N12 predicts that an In_W center in D019 WIr3 [P63/mmc, #194] (substituted fraction x = 1/6) (remark: doubtful: it includes the strain energy of another functional's geometry) has a substitution energy of 0.9 eV.
DFT (LDA) predicts that Ag2O3(1 1 0) surface [Fdd2, #43] (8.1 Å thick layer) (remark: doubtful: it includes the strain energy of another functional's geometry) has a surface energy of 1.0 J/m2.
DFT-PBEsol gives a P_Sb center in La3Au3Sb4 [I-43d, #220] (substituted fraction x = 1/16) a substitution energy of 0.5 eV.
DFT (LDA) gives a neutral N interstitial in ScIn6GaN8 [Pm] (32-atom cell) a net spin moment of the cell of 0.969 μB and a largest spin moment on one atom of 0.509 μB.
DFT-r2SCAN gives TiTa5Pt2 [P-4m2] a lattice constant a of 5.154 Å, a lattice constant c of 5.107 Å, a density of 16.44 g/cm³, a mean distance to the nearest neighbour of 2.635 Å and a mean distance from Pt to its 12 nearest neighbours of 2.873 Å.
DFT (LDA) predicts that InAl3As4(11-20) surface [P3m1, #156] (10.2 Å thick layer) has an electron affinity of 4.0 eV.
SevenNet-0 (machine-learned potential) gives MgCd3SeTe3(11-20) surface [P3m1, #156] (11.3 Å thick layer) a surface energy of 0.2 J/m2.
DFT-PBEsol gives ZrRuRhGa(1 1 0) surface [F-43m, #216] (8.8 Å thick layer) a density of states within about 0.2 eV of the Fermi level of 0.473 states/eV per atom.
DFT-PBEsol predicts that RhCu8 [I4/mmm, #139] has a density of states within about 0.2 eV of the Fermi level of 0.448 states/eV per atom.
DFT-r2SCAN gives a neutral V_O center (site 1 of 3) in Mg5ZnO6 [P-3m1, #164] (relative to the pure elements, supercell of 48 atoms) a formation energy of 7.4 eV.
DFT-r2SCAN predicts that a neutral V_Au center (next to 6 Au and 8 Mg) in Mg4Au3Ge [P4/mmm, #123] (relative to the pure elements, supercell of 32 atoms) has a formation energy of 1.1 eV.
MACE-MPA-0 (machine-learned potential) gives a neutral Sn_S center (next to 1 Sn and 2 Zr) in SnZr2MoS8 [C2/m, #12] (relative to the pure elements, supercell of 24 atoms) a formation energy of 0.7 eV.
TM predicts that CaYSeS(11-20) surface [R3m, #160] (5.9 Å thick layer) (remark: doubtful: it includes the strain energy of another functional's geometry) has a surface energy of 1.1 J/m2.
TM predicts that a Nb_V center (site 1 of 2) in V3Cr5 [Cmmm, #65] (substituted fraction x = 1/12) (remark: doubtful: it includes the strain energy of another functional's geometry) has a substitution energy of 0.7 eV.
r2SCAN+rVV10 gives a neutral Co_Sn center in La4CoSnBi [P21/m, #11] (periodic cell with 28 atoms) a density of states within about 0.4 eV of the Fermi level of 0.620 states/eV per atom.
DFT-PBEsol predicts that Ga4AlN3P2(1 0 0) surface [C2, #5] (11.5 Å thick layer) has an electron affinity of 4.8 eV.
DD-PBE0 predicts that Zr3TiO8 [Fmm2, #42] has a calculated widest gap near the Fermi level of 5.057 eV and a calculated gap between filled and empty levels of 5.057 eV.
r2SCAN+D3(BJ)-ATM gives a N_C center (next to 5 Al) in Al4Zr2C5 [R-3m, #166] (substituted fraction x = 1/15) a substitution energy of -3.5 eV.
DFT-PBEsol predicts that Ti4VBi2(1 0 0) surface [I4/mcm, #140] (10.4 Å thick layer) has a mean distance to the nearest neighbour of 2.602 Å, a distance between the film's outermost nuclei of 8.853 Å and a shortest distance between two atoms of 2.418 Å.
DFT-r2SCAN gives a neutral V_Zn center (8-fold site) in Ca2Pt4Zn3Sn [P-4m2, #115] (relative to the pure elements, supercell of 30 atoms) a formation energy of 1.2 eV.
PBEsol+D3 gives a (001)-oriented film of CsAgCl2 (thickness t ≈ 11 Å) an ionization energy of 5.3 eV.
optPBE-vdW gives Ga substituting for Cd (next to 1 S, 2 Se and 1 Te) in Cd5SSeTe3 [P1] (1 in 15) (remark: doubtful: it includes the strain energy of another functional's geometry) a substitution energy of 0.7 eV.
DFT-PBEsol gives BeCdZn2S4 [Cm] a bulk modulus of 75 GPa.
DFT-r2SCAN predicts that a (110) film of Zr3RhN (about 9 Å thick (on the ordered crystal's own axes), with Sn for the outermost Zr) has a density of states within about 0.2 eV of the Fermi level of 0.617 states/eV per atom.
DFT-r2SCAN gives TiNi5 [Cmmm, #65] a density of 8.533 g/cm³, a mean distance to the nearest neighbour of 2.471 Å and a mean distance from Ti to its 12 nearest neighbours of 2.512 Å.
DFT-r2SCAN gives Ti6Ru5Ir [Immm, #71] a density of states within about 0.4 eV of the Fermi level of 0.415 states/eV per atom.
DSH gives a Ni_Fe center in RbFeS2 [Immm, #71] (substituted fraction x = 1/8) a calculated gap between filled and empty levels of 1.505 eV, a net spin moment of the cell of 2 μB and a largest spin moment on one atom of 4.113 μB.
HISS predicts that Ag2CdSiSSe3(0 1 0) surface [Cm, #8] (4.1 Å thick layer) has a calculated band gap of 3.2 eV.
DFT-HSE06 gives Ce2Ni2Al3Si5 [Cm, #8] a volume of 16 Å³/atom.
SevenNet-0 (machine-learned potential) predicts that LiSnAs [R-3m, #166] has a shear modulus (Hill average) of 14.22 GPa, a Young's modulus (Hill average) of 37.26 GPa, an elastic constant C11 of 60.11 GPa, an elastic constant C12 of 29.47 GPa, an elastic constant C13 of 19.34 GPa and an elastic constant C33 of 44.76 GPa.
SCAN+rVV10 gives SnGe7Te4 [Cm, #8] a calculated band gap of 0.0 eV.
DFT-r2SCAN predicts that a neutral Nb_Rh center (site 4 of 4) in ScNb2Rh9 [P4/mmm, #123] (periodic cell with 48 atoms) has a density of states within about 0.4 eV of the Fermi level of 0.701 states/eV per atom.